{"formula": "zinc-blende ZnTe", "case": "substitutional P impurity at the Te site", "xc": "r²SCAN+rVV10 with HSE06 band edges + a hydrogenic model with r²SCAN's band mass", "remark": "spin-orbit coupling matters here, and is left out; this method missed its lab check", "(0/−1) charge transition level above the VBM [eV]": 0.07, "(0/−1) charge transition level below the CBM [eV]": 2.25, "lab value": "ZnTe (F-43m): defect level above the valence band = 63 meV, or 0.063 eV (for P, acceptor, anion site), defect level above the valence band = 63.5 meV (for P, acceptor)"}
{"formula": "ZrHfO4", "sg": "P21", "case": "substitutional As impurity at the Zr site, ordered alloy", "xc": "G0W0 from r²SCAN + r²SCAN relaxation energies", "remark": "the host's gap may be too narrow; not converged with the cell's size; not checked against measurements", "(+1/−1) charge transition level above the VBM [eV]": 2.51}
{"formula": "freestanding monolayer 2H-MoTe2 with CH at the Te site", "xc": "r²SCAN+rVV10+SOC", "remark": "a carrier spreads over the cell; such values missed their lab check", "(+1/0) charge transition level above the VBM [eV]": -0.76, "(+1/0) charge transition level below the CBM [eV]": 1.80, "absolute (+1/0) transition level (vacuum level = 0) [eV]": -5.71, "(0/−1) charge transition level above the VBM [eV]": 0.29, "(0/−1) charge transition level below the CBM [eV]": 0.75, "absolute (0/-1) transition level (vacuum level = 0) [eV]": -4.66}
{"formula": "monoclinic HfO2", "case": "interstitial B atom, ground-state configuration in each charge state", "xc": "DD-r²SCAN", "remark": "not checked against measurements", "(+1/−1) charge transition level above the VBM [eV]": 5.37, "pressure coefficient of ε(+1/-1) − EV [meV/GPa]": -2, "d[EC − ε(+1/-1)]/dP [meV/GPa]": 9}
{"formula": "ZnInGaO4", "sg": "R3m", "case": "Ba on Zn's site", "xc": "DD-RSH-CAM", "remark": "the host's gap may be too wide", "(+1/0) charge transition level above the VBM [eV]": 1.41, "(+1/0) charge transition level below the CBM [eV]": 3.06}
{"formula": "N on O's site in amorphous In-Ga-Zn oxide (In:Ga:Zn = 1:4:1)", "case": "at an O site originally bonded to Ga at 1.81 Å, Ga at 1.87 Å, Zn at 1.94 Å", "xc": "HSE06", "remark": "a learned potential made the glass; not checked against measurements, and a related check on crystals missed; one site in one model", "(+1/−1) charge transition level above the VBM [eV]": 1.88}
{"formula": "ferroelectric orthorhombic ZrO2", "case": "interstitial Au atom", "xc": "r²SCAN with HSE06 band edges", "remark": "a lower state may be missing; spin-orbit coupling matters here, and is left out; less sure for a partly filled d or f shell; the carriers may be the host's own; the host's gap may be too narrow; the guest may have taken a host atom's site", "(+1/−1) charge transition level above the VBM [eV]": 3.22, "(+1/−1) charge transition level below the CBM [eV]": 2.28}
{"formula": "Zn7MgSe8", "sg": "F-43m", "case": "substitutional Ti impurity at the Mg site, ordered alloy", "xc": "DD-RSH-CAM", "remark": "less sure for a partly filled d or f shell; this method missed its lab check", "(+2/+1) charge transition level above the VBM [eV]": 0.37, "(+2/+1) charge transition level below the CBM [eV]": 2.83, "(+1/0) charge transition level above the VBM [eV]": 1.71, "(+1/0) charge transition level below the CBM [eV]": 1.50}
{"formula": "diamond cubic Si", "sg": "Fd-3m", "case": "In–Au defect pair (In_Si–Au_Si), N↑ − N↓ equivalent to 1 μB at q = -1 and 0 μB at q = -2", "xc": "HISS", "remark": "this method missed its lab check", "(−1/−2) charge transition level above the VBM [eV]": 1.28, "(−1/−2) charge transition level below the CBM [eV]": 0.14}
{"formula": "AlSb", "sg": "F-43m", "case": "substitutional Zr impurity at the Al site", "xc": "HSE06", "remark": "spin-orbit coupling matters here, and is left out; less sure for a partly filled d or f shell; this method missed its lab check", "(+1/0) charge transition level above the VBM [eV]": 0.80, "(+1/0) charge transition level below the CBM [eV]": 0.96, "(0/−1) charge transition level above the VBM [eV]": 1.38, "(0/−1) charge transition level below the CBM [eV]": 0.38}
{"formula": "α-quartz SiO2", "sg": "P3221", "case": "interstitial Cu, net spin 1 μB at charge 0 and 0 μB at charge -1, in a metastable form at charge 0", "xc": "DD-r²SCAN", "remark": "one charge is never the lowest (negative U)", "(0/−1) charge transition level above the VBM [eV]": 5.62, "(0/−1) charge transition level below the CBM [eV]": 4.97}
{"formula": "an adatom of Au on the Se face on free-standing monolayer MoSSe (Janus 2H)", "xc": "r²SCAN+rVV10", "remark": "such values missed their lab check", "(+1/0) charge transition level above the VBM [eV]": 0.08, "(+1/0) charge transition level below the CBM [eV]": 1.59, "absolute (+1/0) transition level (vacuum level = 0) [eV]": -5.80, "(0/−1) charge transition level above the VBM [eV]": 1.39, "(0/−1) charge transition level below the CBM [eV]": 0.28, "absolute (0/-1) transition level (vacuum level = 0) [eV]": -4.49}